gas-phase reaction MoO2Cl2(py) → MoO2Cl2 + pyridine, py: pyridine by PBE0-D3(BJ) → reactant Mo-N distance to the leaving group 2.301 angstrom, Σ(Wiberg-Mayer bond orders) to the leaving ligand 0.32, relaxed bond stiffness (inverse compliance) of the bond being cleaved 98 N/m, net charge on the dissociating ligand in the undissociated reactant from Bader analysis 0.16 e, electronic dissociation energy to frozen fragments 138 kJ/mol